Task: estimate the r2SCAN+rVV10 with HSE06 band edges result for Pbcn Mo2C(010) on I4/mmm Ba2ZrO4(110) (remark: this method failed a lab check: a barrier's change between two metals on one substrate).
Answer: barrier height Φ_Bn 1.07 eV and barrier height Φ_Bp 3.54 eV

Task: estimate the r2SCAN+rVV10 with HSE06 band edges result for P63/mcm Zr5Al3C(10-10) on Pnma LaAsTe(001) (remark: this method failed a lab check: a barrier's change between two metals on one substrate).
Answer: barrier height Φ_Bn -0.12 eV and barrier height Φ_Bp 0.58 eV

Task: estimate the r2SCAN with HSE06 band edges result for Sn on α-Ga2O3(0001) (remark: this method failed its lab check).
Answer: barrier height Φ_Bn 1.36 eV and barrier height Φ_Bp 3.27 eV

Task: estimate the r2SCAN with HSE06 band edges result for Mo5Si3 on Si(111), with segregated Ga (remark: this method failed its lab check).
Answer: barrier height Φ_Bn 0.61 eV and barrier height Φ_Bp 0.51 eV

Q: What does r2SCAN+rVV10 with HSE06 band edges give for Ta(110) on KBr(110) (rock salt structure)?
A: The barrier height Φ_Bn is 1.71 eV.

Q: What does r2SCAN with HSE06 band edges give for Mo3Si on c-BN(110) (remark: this method failed its lab check)?
A: The barrier height Φ_Bn is 2.64 eV and the barrier height Φ_Bp is 3.14 eV.

Q: What does r2SCAN+rVV10 with HSE06 band edges give for a film of Rh (100) on NdSe2 (100) (remark: this method failed a lab check: a barrier's change between two metals on one substrate; 4f levels left out)?
A: The barrier height Φ_Bn is -0.04 eV and the barrier height Φ_Bp is 0.48 eV.

Task: estimate the r2SCAN with HSE06 band edges result for 3C-SiC (001) with a Ti3Cu4 overlayer (remark: this method failed its lab check).
Answer: barrier height Φ_Bn -0.25 eV and barrier height Φ_Bp 2.47 eV